Calculated properties

DFT (PBEsol) run on Ta2AgSb3 (P-4m2), Hg atom occupying an Ag lattice site (Hg_Ag), on 1 of 4 sublattice sites finished: DOS near E_F (about ±0.4 eV) = 0.447 states/eV per atom
DFT (PBEsol) run on Ti2Zn3Ge3 (C2/m), Ga atom occupying a Zn lattice site (Ga_Zn) (next to 6 Ge, 4 Ti and 2 Zn), on 1 of 9 sublattice sites finished: DOS near E_F (about ±0.4 eV) = 0.361 states/eV per atom
AM05 run on AlTi4CN2 (P3m1), Mn atom occupying a Ti lattice site (Mn_Ti) (site 6 of 8), doped with 12.5% manganese (remark: doubtful) finished: DOS near E_F (about ±0.4 eV) = 0.495 states/eV per atom
r2SCAN meta-GGA run on VTiC2 (P4/mmm), Sc atom occupying a Ti lattice site (Sc_Ti), on 1 of 8 sublattice sites finished: DOS near E_F (about ±0.4 eV) = 0.373 states/eV per atom
RPBE run on SnSi7Ge7C (R3m) finished: DOS near E_F (about ±0.4 eV) = 0.083 states/eV per atom
revPBE run on Ti2IrNiSi2 (P21/m) finished: DOS near E_F (about ±0.4 eV) = 0.671 states/eV per atom
DFT (PBEsol) run on VTiO4 (Cmmm), neutral vanadium-site vacancy (v_V), 24-atom supercell (remark: doubtful) finished: DOS near E_F (about ±0.4 eV) = 0.214 states/eV per atom
optB88-vdW run on fluorite-type LuH2 (Fm-3m), Y atom occupying a Lu lattice site (Y_Lu), on 1 of 8 sublattice sites finished: DOS near E_F (about ±0.4 eV) = 0.203 states/eV per atom
RPBE run on CoMnTi2 (Fm-3m), neutral Mn antisite on the Co site (Mn_Co), 32-atom supercell finished: DOS near E_F (about ±0.4 eV) = 0.581 states/eV per atom
PBE+D3(BJ) run on SiC (I4/mmm), N atom occupying a C lattice site (N_C), +2% biaxial strain in the (001) plane, 1/16 doping (remark: doubtful) finished: DOS near E_F (about ±0.4 eV) = 0.076 states/eV per atom
PW91 run on A15 GaNb3, Sb atom occupying a Ga lattice site (Sb_Ga), on 1 of 8 sublattice sites finished: DOS near E_F (about ±0.4 eV) = 1.196 states/eV per atom
DFT (PBEsol) run on HfTiCN (R3m), Pb atom occupying a Hf lattice site (Pb_Hf), on 1 of 7 sublattice sites finished: DOS near E_F (about ±0.4 eV) = 0.317 states/eV per atom